Calculated properties

1. Y2Fe4SiGe3 (space group Amm2): GAM (remark: doubtful: it relaxed to a cell whose proportions differ from the given one's by over 8%) DOS near E_F (about ±0.4 eV) 0.555 states/eV per atom, spin polarization around the Fermi energy -32.39 %, maximum local spin moment 2.697 μ_B, mixing energy relative to YFe₂Ge₂ and YFe₂Si₂ in the I4/mmm structure -22.56 meV atom⁻¹
2. MgPt₂Co (space group C2/m, no. 12): HSE DOS near E_F (about ±0.4 eV) 0.261 states/eV per atom, spin polarization around the Fermi energy -29.64 %, maximum local spin moment 2.566 μ_B
3. Nb₄Ru (space group R-3m, no. 166): MS0 DOS near E_F (about ±0.4 eV) 0.647 states/eV per atom
4. CaMgPtGaO6 (space group R3): HSE DOS near E_F (about ±0.4 eV) 0.322 states/eV per atom, polycrystalline shear modulus in the Voigt-Reuss-Hill approximation 67.82 GPa, polycrystalline Young's modulus (Hill) 181.0 GPa, C11 301.3 GPa, C12 158.2 GPa, C13 129.4 GPa
5. PtRhCuAl₃ (space group I4/mmm, no. 139): r²SCAN DOS near E_F (about ±0.4 eV) 0.358 states/eV per atom, maximum zone-centre vibrational frequency of the computational cell 345.7 cm⁻¹
6. MnFe₂In₃ (space group P4/mmm, no. 123): r²SCAN DOS near E_F (about ±0.4 eV) 0.520 states/eV per atom, spin polarization around the Fermi energy -36.32 %, maximum zone-centre vibrational frequency of the computational cell 206.5 cm⁻¹, maximum local spin moment 3.787 μ_B
7. Ag₃Ga₃S₃Te₂Se (space group P31m, no. 157): mTASK DOS near E_F (about ±0.4 eV) 0.416 states/eV per atom
8. YScSe₂ (space group Cm, no. 8): BEEF-vdW DOS near E_F (about ±0.4 eV) 0.524 states/eV per atom
9. LaCo₂Ge₂ (space group I4/mmm, no. 139): HSE12s+SOC DOS near E_F (about ±0.4 eV) 0.248 states/eV per atom
10. MgHfPd₂ (space group Cmmm, no. 65): HISS DOS near E_F (about ±0.4 eV) 0.412 states/eV per atom
11. Pd₄SiGe (space group Imma, no. 74): r2SCAN+SOC DOS near E_F (about ±0.4 eV) 0.185 states/eV per atom, mixing energy relative to Pd₂Si and Pd₂Ge in the P4/nmm structure 4.561 meV atom⁻¹
12. ZrPtSe₂Te₂ (space group Cm, no. 8): vdW-DF-cx DOS near E_F (about ±0.4 eV) 0.269 states/eV per atom